First-principles data

AgCuSiS3 [Cc, monoclinic] | DFT-HSE06 | V/N: 20 Å3/atom
Ta14W6AsS39 [Pm, monoclinic] | r²SCAN+rVV10 | V/N: 19 Å3/atom
Y3InAs2Te2 [R-3m, rhombohedral] | DFT-r2SCAN | V/N: 29 Å3/atom
scandium tantalum carbide Sc4TaC4 [C2/m, monoclinic] | DFT-r2SCAN | V/N: 14 Å3/atom
strontium mercury titanium oxide SrHg3Ti4O12 [Im-3, cubic] | DFT-r2SCAN | V/N: 11 Å3/atom
strontium ruthenium oxide Sr2Ru2O9 [P-1, triclinic] | DFT-r2SCAN | V/N: 15 Å3/atom
bismuth ruthenium oxide Bi4Ru3O12 [I-43d, cubic] | DFT-r2SCAN | V/N: 16 Å3/atom
niobium molybdenum nitride Nb7MoN12 [Pm, monoclinic] | DFT-r2SCAN | V/N: 10 Å3/atom